Simulation summary

bare InP(111)A-(2×2), neutral Ga atom on In's site, surface supercell of 1.80 nm²
functional: HSE06-D3(BJ)//r2SCAN+rVV10
remark: r2SCAN+rVV10 missed its lab check
E_seg (atomic layer 5 → 1, negative = favorable): 0.05 eV
segregation energy, E(atomic layer 3) − E(atomic layer 5): -0.03 eV